Calculated properties

* amorphous InGaZnO4 (cooled at 270 K/ps), In atom (bonded to 6 O; 3.06 Å from the defect) at interstitial H (charge -1; as H on metal; nearest metals Zn at 1.6 Å, In at 1.9 Å, Zn at 2.9 Å, In at 3.1 Å and Ga at 3.2 Å): r²SCAN (remark: not checked against measurements; a learned potential made the glass; usually not the lowest form at this charge; without the cell's charged background, about 0.2 eV higher per unit of positive charge; with the core hole its sign may differ) In 1s binding energy shift in the initial-state approximation, relative to the In mean in the pristine film -0.02 eV, defect-induced initial-state shift in the In 1s binding energy of the same atom -0.01 eV